Calculated properties

At the LAK on r2SCAN geometries level, an O atom (bonded to 2 In and 2 Zn; 3.00 Å from the defect) (the higher in coupling of 2 such) at an O vacancy holding one H (charge +1; as H on metal; the missing O was bonded to 2 In and 2 Zn; nearest metals In at 1.9 Å, Zn at 2.0 Å, Zn at 2.2 Å, In at 3.0 Å and Ga at 3.0 Å) in amorphous In-Ga-Zn-O (In:Ga:Zn = 1:1:4) (remark: such values missed their lab check; a learned potential made the glass) shows a quadrupole coupling C_Q of ¹⁷O of 3.24 MHz. According to r2SCAN on r2SCAN+rVV10 geometries, a surface Si atom (bonded to 3 Si, and to Si of the adsorbate; 1.5 Å below the adsorbate-free surface's top heavy atom) beside reacted SiCl2 (turned into Cl2HOSi (with OH from the slab, on Si)) on Si(100)-(2×1) slab with one OH at the same end of every dimer in a row and one H at the opposite end (coverage 0.85 × 10¹⁴ cm⁻²) (remark: the surface is metastable, as it has a lower form; other products may be lower) has a Bader charge of Si (ground state) of 0.09 e and a Bader charge of Si (with the core hole, counting its charge) of -1.49 e. At the ωB97M-V//ωB97X-D3(BJ) level, the gas-phase dissociative ionization e⁻ + GeCl3(SMe) → GeCl3 + SMe⁺ (rearranged) + 2 e⁻ (remark: not checked against measurements) shows a thermochemical threshold energy at 0 K of 10.88 eV. At the r2SCAN on HSE06 geometries level, the Cu<sub>i</sub>–Mg<sub>Hf</sub> complex in m-HfO<sub>2</sub> (charge 0, spin 1/2, about C1 symmetry, nucleus: O with 1 Cu at 1.93 Å and 3 Hf at 2.12 to 2.19 Å, 1.93 Å from the atom with the most spin) shows a quadrupole coupling eQVzz/h of ¹⁷O of -2.91 MHz and a net spin on the atom (in its Voronoi cell) of 0.091 electrons. At the rev-vdW-DF2 level, chd adsorbed on Ru(0001) precovered with 11.8 F per nm² (1.02 nm² cell, chd: 1,3-cyclohexadiene) (remark: includes a transfer of charge that depends on the cell, and is probably overstated) shows a net Bader charge on the adsorbate of 0.65 e, a work function change on adsorption of -1.99 eV and a highest harmonic wavenumber of the adsorbate of 3113 cm-1. According to DFT (LDA), a bilayer of SnSSe (S-Sn-Se from the bottom) in AbC BcA stacking (site order: bottom to top, uppercase = anion) (remark: not checked against measurements) has an energy relative to AbC AbC stacking of 35.03 meV per unit cell, an interlayer spacing between the facing atomic planes of 2.941 Å, an electrostatic potential step (vacuum above minus below) of 536.6 mV, an interlayer shear mode of rigid layers of 14.7 cm-1 and an interlayer breathing mode of rigid layers of 29.1 cm-1. At the r2SCAN ΔSCF on r2SCAN+rVV10 geometries level, a C atom (in C4H12NSi; bonded to 2 H, N and C; one of 2 alike) of the adsorbed product of the step O-H* + SiH2(NEt2)2 → O-SiH2(NEt2)* + HNEt2 on hydroxylated anatase TiO2(001), with 4.7 terminal OH per nm² (coverage 0.78 per nm²) (remark: its lab check passed, but had no case like this; the real surface's full reconstruction is left out; the product may have lower forms) shows a core-level C 1s binding energy (from the vacuum level of the adsorbate-free surface, calibrated to one measured line) of 290.62 eV. At the r2SCAN ΔSCF level, the Vac<sub>Zn</sub>–Vac<sub>S</sub> complex in zinc-blende ZnS [F-43m, no. 216] (charge 0, atom: Zn with 3 S at 2.24 to 2.27 Å, 2.9 Å from the defect) (remark: such values missed their lab check, which had only other elements) shows a core-level Zn 2p binding-energy shift (relative to the perfect crystal) of 0.76 eV, an initial-state part of the Zn 2p shift (relative to the perfect crystal) of 0.72 eV and a final-state (screening) part of the Zn 2p shift (relative to the perfect crystal) of 0.04 eV. At the DFT-HSE06 level, the S<sub>O</sub>–C<sub>O</sub> complex in β-Ga<sub>2</sub>O<sub>3</sub> (charge +1, spin 1/2, on the O site with 3 Ga at a mean 1.91 Å and the O site with 3 Ga at a mean 1.91 Å, about C1 symmetry, nucleus: Ga with 3 O at 1.80 to 1.82 Å and 1 S at 2.23 Å, 3.14 Å from the atom with the most spin) (remark: this charge is never the stable one; the isotropic part lacks core polarization) shows a principal ⁶⁹Ga hyperfine value (smallest in size) of 31.9 MHz, a principal ⁶⁹Ga hyperfine value (middle in size) of 32.0 MHz and a principal ⁶⁹Ga hyperfine value (largest in size) of 42.1 MHz. At the r2SCAN+rVV10 level, the etch step (*Ge)GeBr3 + HCl(g) → *GeH + GeBr3Cl(g) (HCl breaking the last Ge-Ge back bond; once the site has reacted with 2 Br2) on Ge(100)-2×1 with the dangling bond of every dimer atom saturated by one Br (simulation cell of 1.28 nm²) (remark: includes the strain of a crowded layer; other bonds change too; the saddle covers only a later part of the step) shows a Ge-Cl distance at the transition state (a bond that the reaction forms) of 2.64 Å, a Ge-H distance at the transition state (a bond that the reaction forms) of 1.80 Å, a Cl-H distance at the transition state (a bond that the reaction breaks) of 1.57 Å, a Ge-Ge distance at the transition state (a bond that the reaction breaks) of 5.36 Å and a lower bound on the transition state's imaginary frequency of 423 cm-1. According to LAK on r2SCAN geometries, an O atom (bonded to 3 In and 1 Zn; 3.34 Å from the defect) at interstitial H (charge -1; as a hydroxyl; nearest metals Zn at 2.4 Å, Zn at 2.5 Å, Zn at 2.6 Å, Zn at 2.8 Å and In at 3.3 Å) in a-In-Zn-O (cation ratio In:Zn = 1:1) (remark: such values missed their lab check; a learned potential made the glass; it may ionize in a larger cell; metals trap two of the electrons, and in HSE06 such forms are almost never as stable as charge +1) has a quadrupole coupling C_Q of ¹⁷O of -1.69 MHz. According to ωB97M-V/SMD//B3LYP-D4, the aqueous oxidation of the Si-Si bond of SiH3-SiH3 (a cluster model of silicon) by H2O2 (no further explicit waters, etchant at 1 mol/L, one-step oxidation) (remark: this method missed its lab check) has a Gibbs energy of the reactant complex relative to the separated reactants (25 °C) of 22.9 kJ/mol, a Gibbs energy of the transition state relative to the separated reactants (2 Si-O bonds form, Si-Si breaks and O-O breaks, 25 °C) of 159.9 kJ/mol and a Gibbs energy of the product complex relative to the separated reactants (25 °C) of -490.0 kJ/mol. According to binary-encounter-Bethe (BEB) theory on G0W0 levels//ωB97X-D3(BJ), gaseous CoHF2 (name: difluorohydridocobalt) (remark: not checked against measurements) has an electron-impact ionization rate coefficient (Maxwellian electrons, kT = 2 eV) of 3.6e-17 m³/s, an electron-impact ionization rate coefficient (Maxwellian electrons, kT = 3 eV) of 4.7e-16 m³/s, an electron-impact ionization rate coefficient (Maxwellian electrons, kT = 5 eV) of 4.4e-15 m³/s and an electron-impact ionization rate coefficient (Maxwellian electrons, kT = 10 eV) of 3e-14 m³/s. At the ωB97X-D3(BJ) level, the reactant complex of the gas-phase reaction Ru(acac)2(CO) + cyclo[NHSiH2NHSiH2] → RuH(cyclo[NSiH2NHSiH2])(acac)2(CO) (singlet; second reactant: a molecular model of a silazane ring of two Si; surface modeled: silicon nitride; acac: acetylacetonate) (remark: a structure keeps a stray imaginary mode) shows an entropy at 298 K and 1 bar relative to the separated reactants of -178.7 J/(mol K). At the rev-vdW-DF2 level, CoCl<sub>2</sub>* → CoCl* + Cl* on Al-precovered Al/Co-terminated CoAl(110) (14.3 Al/nm²) (in-plane cell area 0.91 nm²) (remark: this method missed its lab check on clean surfaces' barriers; the clean surface's value is doubtful) shows an energy of the transition state less that on the clean surface, both relative to the gas of -1.33 eV. At the DFT-HSE06 level, Pt on Mg's site in Mg3CdTe4 [P-43m] (an ordered alloy) shows a highest stable charge of 1 e.